DFT results

hexagonal barium chromium molybdenum oxide (Ba3Cr2MoO9) (P63/mmc) was studied in DFT (r2SCAN), where its elastic shear modulus equals 86 GPa and its E-modulus equals 215 GPa.

TiMoRe2 (Fm-3m) was studied in DFT (r2SCAN), where its elastic shear modulus equals 146 GPa and its E-modulus equals 376 GPa.

orthorhombic Mg7SiN6 (Ibam) was studied in DFT (r2SCAN), where its elastic shear modulus equals 90 GPa and its E-modulus equals 220 GPa.

Th4BS3 (Cmmm) was studied in DFT (r2SCAN), where its elastic shear modulus equals 55 GPa and its E-modulus equals 141 GPa.